DFT results

| compound | space group | system | theory | remark | result |
|---|---|---|---|---|---|
| bare Al(111) | - | ordered monolayer of the carboxylic acid C13H10O2 (R-COOH → RCOO* + ½ H2, R = biphenyl-4-yl) | r²SCAN+rVV10 on rev-vdW-DF2 geometries | this kind of calculation missed its lab check | packing density with the lowest energy per molecule among 3.63, 4.15 and 4.84 4.84 molecules/nm² |
| Ni3Sn4 | C2/m | - | DFT-PBEsol | not checked against measurements | ballistic-limit conductance per cross-sectional area, current crossing the (111) plane 0.577 ×10¹⁵ S/m²; ⟨G/A⟩ in the ballistic limit, averaged over all plane normals 0.542 ×10¹⁵ S/m² |
| O vacancy next to 2 substitutional N on 2 neighboring O sites, near the interface of amorphous SiO2 on amorphous InGaZnO4 | - | 0.3 Å into the amorphous SiO2 from interface 1 | DFT-HSE06 | one site in one model; involves a charge at which two N have bonded as N2 or its anion; this method missed its lab check | isotropic HFCC (14N) of the atom with the largest spin population, charge state +5 29.2 MHz |
| Y-substituted polar orthorhombic Hf0.75Zr0.25O2 with Y on 12.5% of cation sites and 3.12% of the O sites vacant to compensate it | - | stress-free, one quasi-random Hf21Zr7Y4O62 cell, single domain, axis 1 the long one and 3 along the polarization as counted from fluorite | DFT-r2SCAN | not checked against measurements | elastic constant C11 333 GPa; elastic constant C22 380 GPa; elastic constant C33 386 GPa; elastic constant C23 130 GPa; elastic constant C13 109 GPa; elastic constant C12 139 GPa |
| amorphous indium gallium oxide with an atomic In:Ga ratio of 1:5 | - | O atom (bonded to 3 Ga at 1.83 to 2.00 Å), defect-free, quenched sample 3 | DFT-r2SCAN | such values missed their lab check; a learned potential made the glass | ¹⁷O C_Q 4.25 MHz; EFG asymmetry parameter η 0.24 |
| amorphous gallium zinc oxide with an atomic Ga:Zn ratio of 5:1 | - | O atom (bonded to 3 Ga at 1.82 to 1.95 Å), defect-free, quenched sample 4 | DFT-r2SCAN | such values missed their lab check; a learned potential made the glass | ¹⁷O C_Q 4.83 MHz; EFG asymmetry parameter η 0.45 |
| amorphous In-Zn oxide (In:Zn = 2:1) | - | O atom (neighbours Zn at 1.91 Å (which has 4 O), Zn at 2.01 Å (4 O), In at 2.30 Å (6 O)), defect-free, quenched sample 5, 1 eV broadening, energy scale calibrated to ZnO's measured peak | LAK with a full core hole on r²SCAN geometries | not checked against measurements; a learned potential made the glass | O K-edge absorption cross section at the 1st of 4 peaks 1.07 Mb; maximum cross-section σ_max of O K-edge absorption peak 2 of 4 0.70 Mb; oxygen K-edge X-ray absorption cross section at peak 3 of 4 0.52 Mb; cross section at the 4th of 4 maxima in the O K-edge XANES 0.38 Mb |
| MgZnO2, Pmc2₁ phase, with 12.5% of Mg replaced by Sn (2.6 × 10^21 cm^-3) | - | ordered alloy, periodic array of neutral dopants, at the undoped r2SCAN lattice, no spin-orbit coupling | LAK on r²SCAN geometries | not checked against measurements; the host is distorted throughout the cell; the conduction band edge is ill-defined | ΔE of the lowest split CBM level (doped minus undoped) -1.851 eV; spectral weight of the lowest level of the split conduction band edge 41 %; ΔEC on doping, 2nd-lowest sublevel of the split edge 1.014 eV; unfolding weight of the second CBM sublevel in order of increasing energy 53 % |
| AlN | - | Be_Al–Li_Al center, charge -1, spin 1, about C1 symmetry, nucleus: Al with 4 N at 1.88 to 1.89 Å, 1.89 Å from the atom with the most spin | DD-PBE0 on HSE06 geometries | the isotropic part lacks core polarization | ²⁷Al Fermi contact coupling A_iso -14.8 MHz; ²⁷Al anisotropic hyperfine constant b (A∥ = a + 2b) 0.61 MHz |
| the aqueous cleavage of the Si-N bond of SiF3-NHSiH3 (a cluster model of silicon nitride) by HF2⁻ | - | 6 further explicit waters, etchant at 1 mol/L, associative path | PBE0-D3(BJ)/SMD//B3LYP-D4 | this method missed its lab check | complexation free energy at 25 °C (reactant complex minus separated reactants) 30.6 kJ/mol; ΔG(INT1, adduct) at 25 °C relative to separated reactants 4.6 kJ/mol; ΔG‡ of TS2 (4 H transfers) measured from the separated reactants at 25 °C 6.6 kJ/mol; Gibbs free energy change from the separated reactants to the second intermediate, an adduct, at 25 °C 0.6 kJ/mol; Gibbs free energy of TS3 (2 H transfers) relative to the separated reactants at 25 °C 4.0 kJ/mol; Gibbs free energy of the third intermediate (adduct) relative to the separated reactants at 25 °C -6.7 kJ/mol |
| C_O with added H near the a-HfO2/a-InGaZnO4 interface | - | 6.7 Å into the amorphous InGaZnO4 from interface 1 | DFT-HSE06 | one site in one model; one charge is only metastable; the glass itself may hold the carrier; the passivant doesn't stay bonded at the defect; a nearby site is lower; a lower state of another sort isn't counted; includes a wider rearrangement of the stack; an unsure charge correction; this method missed its lab check | Fermi level above the amorphous InGaZnO4 VBM at which charge states +7 and +5 have equal formation energy 3.03 eV |
| OH⁻-mediated Si–O bond scission in aqueous SiF3-OSn(OH)3 (a molecular model of tin silicate) | - | 3 further explicit waters, etchant at 1 mol/L, associative path | r²SCAN-D4/SMD//B3LYP-D4 | this method missed its lab check; includes the metal's uptake of water; the metal may hold too few waters; forms with a further bridge, which can be much lower, were left out | complexation free energy at 25 °C (reactant complex minus separated reactants) -110.9 kJ/mol; free energy of TS1 (Si–O formation with H transfer) relative to the isolated reactants at 25 °C -93.9 kJ/mol; ΔG(INT1, adduct) at 25 °C relative to separated reactants -107.1 kJ/mol; ΔG‡ of TS2 (2 H transfers) measured from the separated reactants at 25 °C -90.9 kJ/mol; Gibbs free energy change from the separated reactants to the second intermediate, an adduct, at 25 °C -104.8 kJ/mol; ΔG(TS3, Si–O formation) vs. separated reactants at 25 °C -86.1 kJ/mol |